La2CuZnSi2 (space group P-6m2) by PBEsol -> mean density of states in a window of roughly ±0.4 eV centred on EF 0.684 states/eV per atom